First-principles data

CoMn2Mo in Fm-3m, cubic, neutral Co_Mn, 32-atom cell, from the pure elements by PBEsol (remark: doubtful) -> formation energy E_f 0.46 eV